First-principles data

Formula & Symmetry & Case & Functional & Remark & Result \\
\hline
O-deficient orthorhombic Pca2_1 ZrO$_2$ with uncompensated vacancies on 1.56% of the O sites & - & Zr$_{32}$O$_{63}$ cell, energetically most favorable orientation of this phase when held to the polar phase's (111) plane at -2% equibiaxial strain & DFT (PBEsol) & not checked against measurements & energy relative to the polar Pca21 film -0.3 meV per formula unit \\
surface decomposition of Al(CH$_3$)Cl* to Al(CH$_3$)* + Cl* on the Al termination of NiAl(100) & - & - & RPBE//rev-vdW-DF2 & this method puts whole depositions too far uphill & reaction energy (each species adsorbed separately) -0.64 eV \\
Bi diffusion along the Σ11 (113)[1-10] symmetric tilt grain boundary in fcc Rh & - & - & DFT (r2SCAN) & this method missed its lab check & activation energy including any defect formation (along [1-10]) 2.30 eV; activation energy including any defect formation (along [33-2]) 2.98 eV; activation energy in the easiest direction minus the bulk's -0.88 eV; activation energy in the easiest direction minus the bulk's, plus the segregation energy -1.39 eV \\
Br-terminated Ge(100)-(2×1), one Br per dimer atom & - & etch step F(g) → F (on its neighbour Ge), with none of the surface's bonds parted (the first reaction of F• near the Ge-Ge back bond of (*Ge)2GeBr2; once the site has reacted with 1 Br2), 1.28 nm² surface cell & r²SCAN+rVV10 & includes the strain of a crowded layer; one ligand starts as a bridge to another atom; the etchant has already bound at the start; the saddle may be that of another motion & Ge-F distance at the transition state (a bond that the reaction forms) 2.15 Å; lower bound on the transition state's imaginary frequency 184 cm-1 \\
fluorinated monoclinic HfO2(-111), with 18.3 F per nm² & - & reaction Hf* + 4 F* + 3 Htfac(g) → Hf vacancy + HfF(tfac)3(g) + 3 HF(g) (tfac = trifluoroacetylacetonate) at a top Hf atom (originally bonded to 6 F; already out on the surface, 6.3 Å from its lattice site), in a rebuilt form of the surface, 1.31 nm² cell & rev-vdW-DF2//r²SCAN+rVV10 & r2SCAN+rVV10 missed its lab check on which materials etch; the surface has many rebuilt forms, and lower ones may exist; the surface is metastable, as it has a lower form & overall reaction energy per atom removed 1.88 eV \\
self-trapped holes (a peroxide at charge +2) in amorphous InGaZnO4 (cooled at 3 K/ps) & - & on atoms within a few Å of an O site at the top of the valence band, originally bonded to Ga at 1.86 Å, Zn at 2.01 Å, Ga at 2.08 Å, Zn at 2.16 Å & DFT (r2SCAN) & a learned potential made the glass; not checked against measurements, and a related check on crystals missed; one site in one model & transition level above valence band (+2/0) 0.06 eV \\
the first transition state in the aqueous cleavage of the Si-O bond of Si(OH)-O at a corner of the cube Si8O12, whose other corners bear H (a cluster model of SiO2) by acid hydrolysis with H3O⁺ & - & 3 further explicit waters, etchant at 1 mol/L, associative path; at this point: Si-O forms and H transfer & ωB97M-V/SMD//B3LYP-D4 & - & Si-O Wiberg bond order (bond to the leaving group) 0.70; intrinsic atomic orbital charge on the central Si 1.92 e; intrinsic atomic orbital charge on the leaving O -1.00 e; Si-O Wiberg bond order (forming bond) 0.28 \\
reaction (CH$_3$)$_3$CNH$_2$* → CH$_3$C(CH$_2$)(CH$_3$)NH$_2$* + H* on Ru(0001) precovered with 1.3 hfac per nm² & - & 1.59 nm² cell, hfac: hexafluoroacetylacetonate & harmonic transition-state theory on rev-vdW-DF2 & this method missed its lab check on clean surfaces' barriers; may be too fast, as any rise to the separated fragments isn't counted & log10 of the forward rate constant in s⁻¹ (200 °C) 8.6; log10 of the forward rate constant in s⁻¹ (300 °C) 9.4; log10 of the forward rate constant in s⁻¹ (400 °C) 9.9 \\
Ga-Zn-O in the amorphous phase (Ga:Zn at. ratio 1:1) & - & O atom (bonded to 3 Ga; to 2 Ga without the defect; 3.59 Å from the defect) at an O vacancy holding one H (charge +1; as H on metal; the missing O was bonded to 2 Ga and 1 Zn; nearest metals Zn at 1.9 Å, Ga at 2.0 Å, Ga at 3.1 Å, Zn at 3.3 Å and Zn at 3.5 Å) & DFT (r2SCAN) & not checked against measurements; a learned potential made the glass; without the cell's charged background, about 0.2 eV higher per unit of positive charge; with the core hole its sign may differ & initial-state O 1s binding-energy shift (relative to its element's mean in the defect-free film) -0.20 eV; initial-state O 1s binding-energy shift (relative to the same atom without the defect) 0.32 eV \\
orthorhombic HfO$_2$ (hafnium oxide) & No. 29 & $\mathrm{v_{O}}$-$\mathrm{Y_{Hf}}$, energetically preferred configuration in each charge state & hybrid DFT (HSE06) & its two charges lie on unlike sites or axes; not checked against measurements & transition level above valence band (0/-1) 4.43 eV; pressure coefficient of the transition level's height above the valence band (0/-1) 4 meV/GPa; pressure coefficient of the transition level's depth below the conduction band (0/-1) 5 meV/GPa \\
CH$_2$OH on Mo(321) with 7.2 preadsorbed Cl atoms per nm² & - & surface cell area 1.11 nm² & RPBE//rev-vdW-DF2 & the same calculation in rev-vdW-DF2 missed its lab check on clean surfaces & formation energy (against CH4(g), H2O(g) and H2(g)) 1.94 eV; change in adsorption energy from the clean surface (positive if weaker) 0.96 eV \\
gas-phase reaction of WOF$_4$ with SiH$_3$N(CH$_3$)$_2$ to give WO(N(CH$_3$)$_2$)F$_3$ and SiH$_3$F & - & - & transition-state theory with Eckart tunneling on ωB97M-V//ωB97X-D3(BJ) (ωB97X-V for some structures) & not checked against measurements; overstated, as the saddle lies below the reactants & log10 of the reaction probability per collision (100 °C, high-pressure limit) -3.0; log10 of the reaction probability per collision (200 °C, high-pressure limit) -3.7; log10 of the reaction probability per collision (300 °C, high-pressure limit) -4.2; log10 of the reaction probability per collision (400 °C, high-pressure limit) -4.5 \\